Zr₄PdAu (P4/mmm, #123) was studied in DFT-PBEsol (remark: without LO-TO splitting), where its ω_max(Γ) equals 224 cm^-1. the Sc₄PdGa₃ (110) surface (P4/mmm, #123) (film thickness 7.0 Å) was studied in DFT-HSE06, where its calculated band gap equals 0.00 eV. A neutral Ta-on-W antisite defect (site 2 of 2) in Ti₂TaW₂N₅ (P3m1, #156) (40-atom simulation cell) was studied in DFT-r2SCAN, where its average outward displacement of the defect's nearest neighbors equals 0.014 Å and its maximum host-atom displacement equals 0.017 Å. Ti₄Si₂CN (P3̄m1, #164) was studied in DFT (LDA), where its mean density of states in a window of roughly ±0.4 eV centred on EF equals 0.420 states/eV per atom. Within r2SCAN+rVV10, the La₆RhCo₂ (112̄0) surface (P3̄1m, #162) (film thickness 7.0 Å) is found to have a mean density of states in a window of roughly ±0.2 eV centred on EF of 1.073 states/eV per atom. the K₅AuI₄ (110) surface (I4/mmm, #139) (film thickness 13.9 Å) was studied in DFT (LDA) (remark: doubtful: it includes the strain energy of another functional's geometry), where its surface energy σ equals 0.16 J m-2. Within DFT-r2SCAN, a slab model of the (001) surface of MoNiB₂ (roughly 13 angstroms thick, using the ordered phase's crystallographic axes, outermost nickel atoms replaced by platinum) is found to have a workfunction of 5.10 eV. Within PET-OMat-S (machine-learned potential), Nb₈RuAl₃C₄ (Imm2, #44) is found to have a G_VRH of 89.06 GPa, an isotropic Young's modulus in the Voigt–Reuss–Hill (VRH) scheme of 228.8 GPa and a Hill-averaged Poisson ratio of 0.285. Within WC, the Mg₂ZnSi (010) surface (Amm2, #38) (film thickness 7.8 Å) is found to have a mean density of states in a window of roughly ±0.2 eV centred on EF of 0.436 states/eV per atom. Within r2SCAN+SOC, the Nb₄O₅ (001) surface (P4₂/nmc, #137) (film thickness 9.6 Å) is found to have a workfunction of 4.19 eV. Within DFT-HSE06, substitutional Nb on the In site in cadmium indate (CdIn₂O₄) (I4₁/amd, #141) (site fraction 1/8) (remark: doubtful: it includes the strain energy of another functional's geometry) is found to have a substitution energy E_sub of -1.47 eV. The (100) surface of MgCe2Ni2 (P4/mbm) (3.7 Å film) was studied in PBEsol+SOC, where its workfunction equals 2.52 eV.